Calculated properties

compound & space group & system & functional & electron affinity χ [eV] \\
\hline
monoclinic InAl$_{3}$P$_{2}$As$_{2}$(010) slab & Cm & 8.0 Å thick & DFT-PBEsol & 4.27 \\
rhombohedral SrPuO$_{4}$(11$\bar{2}$0) slab & R$\bar{3}$m & 3.9 Å thick & LDA+U & 3.84 \\